Simulation summary

We ran HSE on Cl on O's site in monoclinic ZrO2 in P21/c (charge 0, spin 1/2, on the O site with 3 Zr at a mean 2.09 Å, about C1 symmetry, nucleus: Zr with 7 O at 2.06 to 2.28 Å, 3.12 Å from the atom with the most spin) (remark: hardly checked against measurements for such a metal; the orbital term is left out, and may be large; the isotropic part lacks core polarization) and found that its ⁹¹Zr dipolar hyperfine term T (A∥ = a_iso + 2T) is -6.57 MHz.